Simulation summary

amorphous In-Ga-Zn oxide (In:Ga:Zn = 3:2:1), Zn atom (bonded to 5 O; 2.48 Å from the defect) at an O vacancy (charge 0; the missing O was bonded to 1 In, 2 Ga and 1 Zn; nearest metals Ga at 1.8 Å, In at 1.8 Å, Zn at 2.5 Å, Ga at 2.5 Å and Ga at 3.5 Å) / LAK on r2SCAN geometries (remark: such values missed their lab check; a learned potential made the glass) / quadrupole coupling C_Q of ⁶⁷Zn 27.0 MHz
single interstitial Pt atom in a-Cu50Zr50, geometry-optimized from the largest cavities, site average / PBEsol on r2SCAN geometries (remark: not checked against measurements; a learned potential made the glass; other atoms move most in some hops) / solution energy at the easiest hop's saddle (against bulk Pt) -0.75 eV
the reaction H2O2* → 2 OH* on Mo(110) precovered with 10.7 O per nm², 1.12 nm² cell / harmonic transition-state theory on r2SCAN+rVV10//rev-vdW-DF2 (remark: the same calculation in rev-vdW-DF2 missed its lab check on clean surfaces' barriers; the layer has a lower arrangement that the search missed; no saddle, as the path falls straight to the products) / log10 of the backward rate constant in s⁻¹ (300 °C, per site at unit coverages) -34.0
amorphous In-Zn-O with In:Zn = 1:5, O atom (bonded to 4 Zn; 3.65 Å from the defect) at an O vacancy (charge +2; the missing O was bonded to 4 Zn; nearest metals Zn at 1.7 Å, Zn at 2.4 Å, Zn at 2.7 Å, Zn at 2.9 Å and In at 3.1 Å) / r2SCAN (remark: not checked against measurements; a learned potential made the glass; includes a lasting rearrangement of the glass; without the cell's charged background, about 0.2 eV higher per unit of positive charge; with the core hole its sign may differ) / initial-state O 1s binding-energy shift (relative to its element's mean in the defect-free film) 0.37 eV / initial-state O 1s binding-energy shift (relative to the same atom without the defect) 0.38 eV